[PBEsol+SOC] Cu2MnSnOSe3 in Cm: near-Fermi-level density of states (DOS, window half-width ≈ 0.2 eV) = 0.137 states/eV per atom, largest single-site spin moment (m_max) = 4.172 μ_B, magnitude of the largest atomic orbital magnetic moment = 0.009 μ_B
[AM05] In2NNi6 in Fm-3m, #225 (remark: doubtful: the average over energy may be far from the value at the Fermi level itself, and can even change the other way): near-Fermi-level density of states (DOS, window half-width ≈ 0.2 eV) = 0.658 states/eV per atom